{"compound": "LaAl3S6", "space_group": "R3", "method": "PET-MAD-S 1.6 (machine-learned potential)", "remark": "doubtful: the cell and its end members may not have kept one structure", "formation energy referenced to the R-3c phases of La2S3 and Al2S3 [meV atom⁻¹]": 78.85}